Calculated properties

Pt$_3$Sn$_4$ (R-3m, No. 166) by DFT-r2SCAN (remark: metallic, and in good metals electrons carry most of the heat) -> Wiedemann–Franz estimate of κ$_e$ at room temperature 55 W/m-K, bulk/shear modulus ratio 3.19, longitudinal sound velocity 3.87 km/s, v$_t$ 1.82 km/s, average sound velocity 2.05 km/s, T$_{Debye}$ 220 K, lower limit of lattice thermal conductivity 0.54 W/m-K
Sr4GaSi3 (Pmm2) by DFT-r2SCAN (remark: metallic, and in good metals electrons carry most of the heat) -> Wiedemann–Franz estimate of κ$_e$ at room temperature 17 W/m-K, bulk/shear modulus ratio 1.31, longitudinal sound velocity 4.86 km/s, v$_t$ 2.99 km/s, average sound velocity 3.30 km/s, T$_{Debye}$ 321 K, lower limit of lattice thermal conductivity 0.65 W/m-K
La$_2$Ru$_3$RhGe$_4$ (P-4m2, No. 115) by DFT-r2SCAN (remark: metallic, and in good metals electrons carry most of the heat) -> Wiedemann–Franz estimate of κ$_e$ at room temperature 29 W/m-K, bulk/shear modulus ratio 1.77, longitudinal sound velocity 5.02 km/s, v$_t$ 2.85 km/s, average sound velocity 3.17 km/s, T$_{Debye}$ 354 K, lower limit of lattice thermal conductivity 0.84 W/m-K
TaW3 (Cmcm) by DFT-r2SCAN (remark: metallic, and in good metals electrons carry most of the heat) -> Wiedemann–Franz estimate of κ$_e$ at room temperature 160 W/m-K, bulk/shear modulus ratio 2.25, longitudinal sound velocity 4.99 km/s, v$_t$ 2.64 km/s, average sound velocity 2.95 km/s, T$_{Debye}$ 346 K, lower limit of lattice thermal conductivity 0.89 W/m-K